Computed values

HSE06 run on monoclinic hafnium dioxide, Si-Ca pair (Si_Hf–Ca_Hf) (remark: some electrons of Ca_Hf–Si_Hf(-3) may be the host's own) finished: net spin moment at charge -3 = 1 μ_B